We ran r2SCAN on the Be_Al defect in zinc-blende aluminium antimonide (defect charge of -1) and found that its Be–Sb distance to the 4 nearest Sb neighbors is 2.50 Å and its force constant k of the Be–Sb stretch (4 nearest Sb atoms) is 3.3 eV/Å².